* CaCePa2O8 [I-4m2]: r2SCAN Bader volume averaged over Ca sites 11.0 Å^3, Bader volume averaged over Ce sites 14.9 Å^3, Bader volume averaged over Pa sites 15.0 Å^3, Bader volume averaged over O sites 12.6 Å^3
* La2Pd2Au [P4/mbm]: r2SCAN Bader volume averaged over La sites 21.6 Å^3, Bader volume averaged over Pd sites 23.1 Å^3, Bader volume averaged over Au sites 29.3 Å^3
* K2Cu2TiTe4 [C222]: r2SCAN+rVV10 Bader volume averaged over K sites 22.1 Å^3, Bader volume averaged over Cu sites 16.5 Å^3, Bader volume averaged over Ti sites 11.8 Å^3, Bader volume averaged over Te sites 42.3 Å^3
* LaYSb [I4/mmm]: r2SCAN+rVV10 Bader volume averaged over La sites 28.2 Å^3, Bader volume averaged over Y sites 22.7 Å^3, Bader volume averaged over Sb sites 42.6 Å^3
* Ba8Sb4H2O [I4/mmm]: r2SCAN+rVV10 Bader volume averaged over Ba sites 29.4 Å^3, Bader volume averaged over Sb sites 58.0 Å^3, Bader volume averaged over O sites 17.0 Å^3, Bader volume averaged over H sites 11.2 Å^3
* Y12Cu6Sn [Im-3]: r2SCAN Bader volume averaged over Y sites 21.0 Å^3, Bader volume averaged over Cu sites 28.1 Å^3, Bader volume averaged over Sn sites 49.9 Å^3
* LaRh3GaB [Cmcm]: r2SCAN Bader volume averaged over La sites 21.3 Å^3, Bader volume averaged over Rh sites 19.7 Å^3, Bader volume averaged over Ga sites 14.8 Å^3, Bader volume averaged over B sites 7.1 Å^3
* AgRuF5 [C2/c]: r2SCAN Bader volume averaged over Ag sites 19.3 Å^3, Bader volume averaged over Ru sites 10.7 Å^3, Bader volume averaged over F sites 13.9 Å^3
* Rb4KHg3F12 [Im-3m]: r2SCAN Bader volume averaged over Rb sites 28.4 Å^3, Bader volume averaged over K sites 17.1 Å^3, Bader volume averaged over Hg sites 16.8 Å^3, Bader volume averaged over F sites 16.9 Å^3
* Mg5Pd2Au [Pbam]: r2SCAN Bader volume averaged over Mg sites 6.4 Å^3, Bader volume averaged over Pd sites 35.6 Å^3, Bader volume averaged over Au sites 36.9 Å^3
* Ir5CuZn6 [Cmmm]: r2SCAN Bader volume averaged over Ir sites 17.9 Å^3, Bader volume averaged over Cu sites 11.8 Å^3, Bader volume averaged over Zn sites 9.9 Å^3
* La5As4Se [Immm]: r2SCAN+rVV10 Bader volume averaged over La sites 23.1 Å^3, Bader volume averaged over As sites 35.5 Å^3, Bader volume averaged over Se sites 34.0 Å^3
* Tl3Zn2NiF9 [P-3m1]: r2SCAN+U Bader volume averaged over Tl sites 23.7 Å^3, Bader volume averaged over Zn sites 8.6 Å^3, Bader volume averaged over Ni sites 8.8 Å^3, Bader volume averaged over F sites 12.4 Å^3
* C9H15NO [P21]: r2SCAN+rVV10 Bader volume averaged over C sites 7.7 Å^3, Bader volume averaged over H sites 6.6 Å^3, Bader volume averaged over O sites 18.9 Å^3, Bader volume averaged over N sites 13.4 Å^3
* Sr3Ni2Ga3 [Cmcm]: r2SCAN Bader volume averaged over Sr sites 21.0 Å^3, Bader volume averaged over Ni sites 21.5 Å^3, Bader volume averaged over Ga sites 27.6 Å^3
* Sr2Zn4AlSi3 [P-4m2]: r2SCAN Bader volume averaged over Sr sites 18.2 Å^3, Bader volume averaged over Zn sites 17.6 Å^3, Bader volume averaged over Al sites 15.3 Å^3, Bader volume averaged over Si sites 23.3 Å^3
* Pd2Ag9Au [P-1]: r2SCAN Bader volume averaged over Pd sites 17.0 Å^3, Bader volume averaged over Ag sites 16.5 Å^3, Bader volume averaged over Au sites 19.2 Å^3
* Ba2AgGe2Si [Fmmm]: r2SCAN Bader volume averaged over Ba sites 28.3 Å^3, Bader volume averaged over Ag sites 26.4 Å^3, Bader volume averaged over Ge sites 28.1 Å^3, Bader volume averaged over Si sites 26.4 Å^3
* MgPd15Cu4 [P4/mmm]: r2SCAN Bader volume averaged over Mg sites 5.3 Å^3, Bader volume averaged over Pd sites 15.8 Å^3, Bader volume averaged over Cu sites 11.2 Å^3
* Sr8Sb5S [I-4]: r2SCAN+rVV10 Bader volume averaged over Sr sites 21.3 Å^3, Bader volume averaged over Sb sites 52.9 Å^3, Bader volume averaged over S sites 40.0 Å^3
* CoOF3 [C2/m]: r2SCAN+U+rVV10 Bader volume averaged over Co sites 7.7 Å^3, Bader volume averaged over O sites 12.1 Å^3, Bader volume averaged over F sites 12.8 Å^3
* Ta6RuGa [Pm-3]: r2SCAN Bader volume averaged over Ta sites 16.4 Å^3, Bader volume averaged over Ru sites 20.6 Å^3, Bader volume averaged over Ga sites 17.0 Å^3
* NiPd5Cu4 [P4/mmm]: r2SCAN Bader volume averaged over Ni sites 10.6 Å^3, Bader volume averaged over Pd sites 15.5 Å^3, Bader volume averaged over Cu sites 10.9 Å^3
* MgTiPd14 [P4/mmm]: r2SCAN Bader volume averaged over Mg sites 5.2 Å^3, Bader volume averaged over Ti sites 9.4 Å^3, Bader volume averaged over Pd sites 16.0 Å^3
* Gd3NiGa5 [P-62m]: r2SCAN Bader volume averaged over Gd sites 18.2 Å^3, Bader volume averaged over Ni sites 16.9 Å^3, Bader volume averaged over Ga sites 20.9 Å^3
* HfSbH [P-6m2]: r2SCAN Bader volume averaged over Hf sites 13.8 Å^3, Bader volume averaged over Sb sites 27.7 Å^3, Bader volume averaged over H sites 6.4 Å^3
* AlRhSe3 [Pnma]: r2SCAN Bader volume averaged over Al sites 6.5 Å^3, Bader volume averaged over Rh sites 15.8 Å^3, Bader volume averaged over Se sites 31.4 Å^3
* Sr2YScSe4 [P2/m]: r2SCAN+rVV10 Bader volume averaged over Sr sites 18.9 Å^3, Bader volume averaged over Y sites 15.9 Å^3, Bader volume averaged over Sc sites 12.4 Å^3, Bader volume averaged over Se sites 34.5 Å^3
* Rb2LaPaTe4 [P2/m]: r2SCAN+rVV10 Bader volume averaged over Rb sites 29.8 Å^3, Bader volume averaged over La sites 24.0 Å^3, Bader volume averaged over Pa sites 25.2 Å^3, Bader volume averaged over Te sites 51.0 Å^3
* MgPd4Te [Amm2]: r2SCAN Bader volume averaged over Mg sites 5.6 Å^3, Bader volume averaged over Pd sites 18.1 Å^3, Bader volume averaged over Te sites 20.4 Å^3
* Nb2Ru5CuB2 [P4/mbm]: r2SCAN Bader volume averaged over Nb sites 12.6 Å^3, Bader volume averaged over Ru sites 15.2 Å^3, Bader volume averaged over Cu sites 11.1 Å^3, Bader volume averaged over B sites 7.1 Å^3
* La5Fe3In2 [I2_13]: r2SCAN Bader volume averaged over La sites 27.1 Å^3, Bader volume averaged over Fe sites 24.1 Å^3, Bader volume averaged over In sites 30.3 Å^3